DFT results

Within r²SCAN+rVV10, HCl adsorbed on α-Al2O3(1-102) fluorinated to 8.2 terminal (μ1) F and 8.2 bridging F per nm² (coverage 0.82 per nm², intact) (remark: not checked against measurements; the surface is metastable, as it has a lower form) is found to have an adsorption energy (negative if bound) of -0.25 eV. H2O2 on OH/H-terminated Si(100)-(2×1), one of each per dimer, with the OH groups all on one side of the dimer row (coverage 0.85 per nm², intact) was studied in r²SCAN+rVV10 (remark: not checked against measurements; at best metastable, as a reacted form is lower in r2SCAN+rVV10), where its adsorption energy (negative if bound) equals -0.78 eV. ZrCl4 bound to hydroxylated monoclinic HfO2(-111), areal OH densities: terminal 2.3/nm², bridging 2.3/nm² (coverage 0.76 per nm², intact) was studied in RPA@PBEsol//r²SCAN+rVV10 (remark: not checked against measurements; at best metastable, as a reacted form is lower in r2SCAN+rVV10; a bond of the surface opens), where its adsorption energy (negative if bound) equals -2.78 eV. H2S on (2×2)-reconstructed GaAs(100) with one H per surface As dimer (coverage 0.78 per nm², intact) was studied in ωB97M-V//r²SCAN+rVV10 (remark: not checked against measurements), where its adsorption energy (negative if bound) equals -0.35 eV. SiH3I on CsCl-type RuSi(110) terminated by both Ru and Si was studied in rev-vdW-DF2 (remark: this method missed its lab check; a pose with a barely broken bond is lower; some starts fell apart, so it may be short-lived), where its adsorption energy (negative if bound) equals -1.77 eV and its formation energy (against SiH4(g), HI(g) and H2(g)) equals -2.42 eV. BCl3 on the bare ruthenium (0001) surface (coverage 0.99 per nm², intact) was studied in r²SCAN+rVV10 (remark: this method missed its lab check; at best metastable, as a reacted form is lower in r2SCAN+rVV10), where its adsorption energy (negative if bound) equals -1.97 eV. Within ωB97M-V//r²SCAN+rVV10, trisilylamine adsorbed on amorphous SiO2 with 4.1 Si-CH3 per nm² (coverage 0.69 per nm², intact) (remark: not checked against measurements; one small patch, and a learned potential made the glass) is found to have an adsorption energy (negative if bound) of -0.66 eV. TiCl4 on fluorinated bixbyite Y2O3(111) (9.3 F/nm²) (coverage 0.52 per nm², intact) was studied in rev-vdW-DF2//r²SCAN+rVV10 (remark: not checked against measurements; one of several forms of this termination), where its adsorption energy (negative if bound) equals -1.96 eV. H2O on β-Si3N4(0001) (6.0 Si-H/nm², 6.0 NH/nm²) (coverage 0.67 per nm², intact) was studied in HSE06-D3//r²SCAN+rVV10 (remark: not checked against measurements), where its adsorption energy (negative if bound) equals -0.38 eV. adsorbed OH on a bare α-MoO3 (010) surface (coverage 0.77 per nm², intact) was studied in rev-vdW-DF2//r²SCAN+rVV10 (remark: not checked against measurements), where its adsorption energy (negative if bound) equals -0.22 eV. SiHCl3 on the bare copper (111) surface (coverage 1.14 per nm², intact) was studied in r²SCAN+rVV10 (remark: this method missed its lab check; at best metastable, as a reacted form is lower in r2SCAN+rVV10), where its adsorption energy (negative if bound) equals -0.49 eV. HF adsorbed on Si-terminated t-MoSi2(112) was studied in rev-vdW-DF2 (remark: this method missed its lab check), where its adsorption energy (negative if bound) equals -0.26 eV. SiH(CH3)3 adsorbed on Ir(111) already carrying 11.6 F adatoms per square nanometre (1.03 nm² cell) was studied in rev-vdW-DF2 (remark: this method missed its lab check on clean surfaces; an adsorbed state may be short-lived), where its adsorption energy (negative if bound) equals -2.27 eV. Within rev-vdW-DF2//r²SCAN+rVV10, CH4 adsorbed on Si0.5Ge0.5(100), with OH on each dimer's Si and H on its Ge, on alternate sides of the row (coverage 0.82 per nm², intact) (remark: not checked against measurements; one random arrangement of the alloy) is found to have an adsorption energy (negative if bound) of -0.14 eV. SiMe3Cl adsorbed on GaN(0001), with NH2 on three in four of the top Ga atoms and NH3 on the rest (coverage 0.95 per nm², intact) was studied in RPBE-D3//r²SCAN+rVV10 (remark: not checked against measurements; the slab has an unscreened polarization field), where its adsorption energy (negative if bound) equals -0.42 eV. Within r²SCAN+rVV10, HfCl4/β-Ga2O3(010) (clean surface) (coverage 0.73 per nm², intact) (remark: not checked against measurements; the surface is metastable, as it has a lower form; at best metastable, as a reacted form is lower in r2SCAN+rVV10; a bond of the surface opens) is found to have an adsorption energy (negative if bound) of -3.89 eV. Sc(MeCp)3 adsorbed on Al/Sc-terminated Al3Sc(111) was studied in rev-vdW-DF2 (remark: this method missed its lab check), where its adsorption energy (negative if bound) equals -1.63 eV and its formation energy (against Sc(s), CH4(g) and H2(g)) equals 14.56 eV. Hf(OiPr)4 adsorbed on 4H-SiC(0001), with one OH on each top Si atom (coverage 0.56 per nm², intact) was studied in HSE06-D3//r²SCAN+rVV10 (remark: not checked against measurements; an idealized termination; counts from the monomer, though the vapour can be largely dimers), where its adsorption energy (negative if bound) equals -1.16 eV. HCOOH on CH2CHCH2-precovered Mo(110) (2.7 CH2CHCH2/nm²) (1.12 nm² cell) was studied in r²SCAN+rVV10//rev-vdW-DF2 (remark: the same calculation in rev-vdW-DF2 missed its lab check on clean surfaces), where its adsorption energy (negative if bound) equals -1.51 eV and its change in adsorption energy from the clean surface (positive if weaker) equals 0.42 eV. tBuCOOH adsorbed on TiN(111), with a full layer of O in the places of the next N (coverage 1.08 per nm², intact) was studied in r²SCAN+rVV10 (remark: not checked against measurements; an idealized termination; at best metastable, as a reacted form is lower in r2SCAN+rVV10; a bond of the surface opens), where its adsorption energy (negative if bound) equals -0.95 eV. Within RPBE//rev-vdW-DF2, CF2CCHC(CF2)OH on the Al-terminated (001) surface of θ-phase CuAl2 (remark: the same calculation in rev-vdW-DF2 missed its lab check; some starts fell apart, so it may be short-lived) is found to have an adsorption energy (negative if bound) of -1.92 eV and a formation energy (against H2O(g), CH4(g), HF(g) and H2(g)) of 10.39 eV. Within rev-vdW-DF2, NH adsorbed on bare Rh(111) (coverage 1.01 per nm², intact) (remark: the same calculation in r2SCAN+rVV10 missed its lab check) is found to have an adsorption energy (negative if bound) of -4.79 eV. Within r²SCAN+rVV10//rev-vdW-DF2, TiCl3 adsorbed on silicon-terminated C54-TiSi2(111) after deposition of 13.2 at./nm² of silicon (1.36 nm² cell) (remark: the same calculation in rev-vdW-DF2 missed its lab check on clean surfaces; the search may have missed a lower arrangement of the layer) is found to have an adsorption energy (negative if bound) of -2.13 eV and a change in adsorption energy from the clean surface (positive if weaker) of -0.34 eV. Within r²SCAN+rVV10//rev-vdW-DF2, W(CO)6/W(110) (remark: the same calculation in rev-vdW-DF2 missed its lab check) is found to have an adsorption energy (negative if bound) of -0.55 eV and a formation energy (against W(s), CH4(g), H2O(g) and H2(g)) of 12.79 eV.